DFT results

With r²SCAN+rVV10, we obtain for a free-standing (100)-oriented anatase TiO$_2$ film (I41/amd, 8 cation layers thick) (in-plane lattice relaxed, with areas as cut, bare) (remark: not checked against measurements; these methods wrongly put other TiO2 phases below rutile) an energy above the bulk P42/mnm rutile phase of 263.5 meV per cation and a ΔE$_{bulk}$ of the parent crystal vs. rutile (P42/mnm) of -4.3 meV per cation.